Computed values

crystal, case, theory, remark, result
amorphous In-Ga oxide (In:Ga = 2:1), "O atom (bonded to 3 In and 1 Ga; 2.94 Å from the defect) at an O vacancy holding one H (charge +1; as H on metal; the missing O was bonded to 4 In; nearest metals In at 2.1 Å, In at 2.1 Å, In at 2.4 Å, In at 2.5 Å and Ga at 3.4 Å)", LAK on r2SCAN geometries, such values missed their lab check; a learned potential made the glass, C_Q(¹⁷O) 3.11 MHz
amorphous Ga-Zn mixed oxide with a molar Ga-to-Zn ratio of 5:1, "O atom (bonded to 3 Ga at 1.84 to 2.10 Å), quenched structure 7, no defects", HSE06 on r2SCAN geometries, such values missed their lab check; a learned potential made the glass, C_Q(¹⁷O) 6.76 MHz
glassy Ga₂O₃, "O atom (bonded to 3 Ga; 2.85 Å from the defect) at interstitial H (charge -1; as H on metal; nearest metals Ga at 1.6 Å, Ga at 1.8 Å, Ga at 2.8 Å, Ga at 2.8 Å and Ga at 3.0 Å)", HSE06 on r2SCAN geometries, such values missed their lab check; a learned potential made the glass; usually not the lowest form at this charge; includes a lasting rearrangement of the glass, C_Q(¹⁷O) 6.21 MHz
"In-Ga-Zn oxide (amorphous, 10:1:1 metal atomic ratio)", "O atom (bonded to 3 In and 1 Ga; 2.75 Å from the defect) at an O vacancy with one H 2.6 Å away (charge -1; as H on metal; the missing O was bonded to 3 In; the metals nearest to the vacant site are In at 1.9 Å, In at 2.2 Å, In at 2.3 Å, In at 2.9 Å and Zn at 3.2 Å)", HSE06 on r2SCAN geometries, "such values missed their lab check; a learned potential made the glass; it may ionize in a larger cell; metals trap two of the electrons, and in HSE06 such forms are almost never as stable as charge +1", C_Q(¹⁷O) 3.30 MHz
amorphous In-Ga mixed oxide with a molar In-to-Ga ratio of 1:5, "O atom (bonded to 1 In and 2 Ga; 3.64 Å from the defect) (the higher in coupling of 2 such) at interstitial H (charge -1; as a hydroxyl; nearest metals Ga at 2.2 Å, In at 2.6 Å, Ga at 2.8 Å, Ga at 2.8 Å and Ga at 3.1 Å)", LAK on r2SCAN geometries, "such values missed their lab check; a learned potential made the glass; metals trap two of the electrons, and in HSE06 such forms are almost never as stable as charge +1; includes a lasting rearrangement of the glass", C_Q(¹⁷O) 6.20 MHz
amorphous In-Ga-Zn oxide (In:Ga:Zn = 1:3:2), "O atom (bonded to 1 In, 1 Ga and 2 Zn; 2.90 Å from the defect) at an O vacancy (charge +2; the missing O was bonded to 1 In, 2 Ga and 1 Zn; nearest metals In at 2.1 Å, Zn at 2.3 Å, Ga at 2.4 Å, Ga at 2.4 Å and In at 2.8 Å)", r2SCAN, such values missed their lab check; a learned potential made the glass, C_Q(¹⁷O) -2.10 MHz; EFG tensor asymmetry 0.75
amorphous In-Ga oxide (In:Ga = 3:1), "O atom (bonded to 2 In and 1 Ga; 3.12 Å from the defect) at an O vacancy with one H 2.6 Å away (charge -1; as H on metal; the missing O was bonded to 3 In; the metals nearest to the vacant site are In at 1.6 Å, In at 2.2 Å, In at 2.5 Å, In at 2.8 Å and Ga at 3.0 Å)", HSE06 on r2SCAN geometries, "such values missed their lab check; a learned potential made the glass; it may ionize in a larger cell; metals trap two of the electrons, and in HSE06 such forms are almost never as stable as charge +1", C_Q(¹⁷O) 6.49 MHz
"In-Ga-Zn oxide (amorphous, 1:2:1 metal atomic ratio)", "O atom (bonded to 4 In; 3.43 Å from the defect) at interstitial H (charge +1; as a hydroxyl; nearest metals Zn at 2.4 Å, Ga at 2.4 Å, In at 2.6 Å, In at 2.6 Å and In at 2.7 Å)", r2SCAN, such values missed their lab check; a learned potential made the glass, C_Q(¹⁷O) -2.21 MHz; EFG tensor asymmetry 0.22